Within GGA-PBEsol, aluminum-site cadmium (Cd(Al)) in cubic Al2V3C (P4132, no. 213) (1-in-8 replacement) is found to have a substitution energy of 1.20 eV. Within GGA-PBEsol, gallium-site aluminum (AlGa) (10-fold site) in rhombohedral Ga5Mg6N (R-3c, no. 167) (1-in-10 replacement) is found to have a substitution energy of 0.42 eV. An atomically thin sheet of trigonal TlBeSbCl6 (P3, no. 143) (number of layers: 2) was studied in DFT-LDA (remark: doubtful), where its ionization energy equals 3.59 eV. monoclinic MoScO4F (C2/m, no. 12) was studied in HISS, where its calculated smallest direct gap equals 6.142 eV. A slab model of the (110) surface of GaNi3Mn (~8 Å thick, indexed on the ordered crystal's axes, outermost Ni replaced by Pt) was studied in r2SCAN meta-GGA (remark: doubtful: the cells may differ in a second way, such as a distortion that only some of them made, so their differences needn't come from the stated change), where its work function equals 4.57 eV. orthorhombic AuAgBaF12 (Pmm2, no. 25) was studied in mBEEF, where its mean electron effective mass equals 1.81 m_e. Silver-site lead (PbAg) (next to 3 Te) in hexagonal Ag2Rb2SeTe (P-6m2, no. 187) (1-in-8 replacement) was studied in AM05, where its calculated widest gap near the Fermi level equals 0.605 eV and its calculated gap between filled and empty levels equals 0.000 eV. Tungsten-site molybdenum (MoW) in cubic RhWNb6 (Pm-3, no. 200) (1-in-4 replacement) was studied in PET-OMat-S (machine-learned potential), where its substitution energy equals -0.07 eV. trigonal Pb2K2Ge2O7 (P-3, no. 147) was studied in r2SCAN+rVV10, where its formation energy equals -1.80 eV/atom. Potassium-site sodium (NaK) in orthorhombic PbMgKCs (Ama2, no. 40) (1-in-8 replacement) was studied in GW (G0W0 from r2SCAN), where its calculated widest gap near the Fermi level equals 0.221 eV and its calculated gap between filled and empty levels equals 0.221 eV. Within GGA-PBEsol, the tetragonal Zn4CuIr3(100) surface (I4/mmm, no. 139) (slab thickness = 10.5 Å) is found to have a calculated band gap of 0.00 eV. Within r2SCAN meta-GGA, the monoclinic Bi2Ba5O2(010) surface (C2/m, no. 12) (slab thickness = 11.1 Å) is found to have an electron affinity of 2.03 eV.